Computed values

Q: What does r2SCAN give for InNb3 (P4/mmm)?
A: The density of states within about 0.4 eV of the Fermi energy is 0.614 states/eV per atom.